First-principles data

Within SOGGA, a neutral Sb vacancy (VSb) (site 5 of 5) in In6GaAs2Sb5 (#8) (pure-element reservoirs, 42-atom supercell) (remark: doubtful: it includes the strain energy of another functional's geometry) is found to have a formation energy of 2.08 eV.
Substitutional Mn on the Ti site (MnTi) (site 1 of 4) in HfTi4NbN6 (#156) (on 1 of 16 sublattice sites) was studied in DFT (r2SCAN), where its net spin moment of the cell equals 4.314 μB and its largest spin moment on one atom equals 3.969 μB.
A sheet of zinc indium selenide (#156) (1 ML) was studied in r2SCAN+D3(BJ), where its cleavage energy equals 0.52 J/m2.
A neutral Co vacancy (VCo) in Co2PdAl3 (#123) (pure-element reservoirs, 24-atom supercell) was studied in MACE-MPA-0 (machine-learned potential) (remark: doubtful: it relaxed to a cell whose proportions differ from the given one's by over 8%), where its formation energy equals 1.15 eV.
the (10-10) Sc6ZnBi2 surface (#189) (slab thickness = 6.7 Å) was studied in SevenNet-l3i5 (machine-learned potential), where its surface energy equals 0.65 J/m2.
Within DFT (r2SCAN), a neutral Nb vacancy in Ba2TiNbO6 (Fm-3m) (40-atom cell, from the pure elements) is found to have a formation energy of 6.59 eV.
Within DFT (r2SCAN), the (110) ZrAuZn2 surface (#225) (slab thickness = 9.0 Å) (remark: doubtful) is found to have a density of states within about 0.2 eV of the Fermi level of 0.456 states/eV per atom.
the (010) BaPt2AsSb surface (#11) (slab thickness = 6.9 Å) was studied in DFT-PBEsol (remark: doubtful: the cell's symmetry or starting geometry may have kept it from a lower structure), where its density of states within about 0.2 eV of the Fermi level equals 0.620 states/eV per atom.
Within DFT-PBEsol, a neutral Pd self-interstitial (Pd_i) in Ba2SrPd9 (#12) (pure-element reservoirs, 36-atom supercell) (remark: doubtful: it relaxed to a cell whose proportions differ from the given one's by over 8%) is found to have a formation energy of 1.71 eV.
The (001) surface of TiPd4Ni3Ge4 (P-42m) (19.2 Å film) was studied in DFT (r2SCAN), where its density of states within about 0.2 eV of the Fermi level equals 0.638 states/eV per atom, its spin polarisation near the Fermi level equals -3.11 % and its largest spin moment on one atom equals 0.525 μB.
CaPdCuZn (#160) was studied in vdW-DF-C09, where its calculated band gap equals 0.00 eV.
Within hybrid DFT (HSE06), dibarium silicide (#62) is found to have a calculated band gap of 0.30 eV.
La2PdPtPAsO2 (#25) was studied in PBEsol+DMFT, where its largest lasting moment of a d shell in the paramagnet equals 0.031 μB, its largest instantaneous moment of a d shell equals 0.783 μB and its mass enhancement of the quasiparticles equals 1.010.
Cs4BeAs2 (#166) was studied in DFT (LDA), where its elastic Debye temperature equals 126.3 K.
CsNa5As2 (#156) was studied in DFT-PBEsol, where its volume equals 30.1 Å³/atom.
Within PET-OMat-S (machine-learned potential), Ag3Cu2 (P4/mmm) is found to have a bulk modulus of 102 GPa.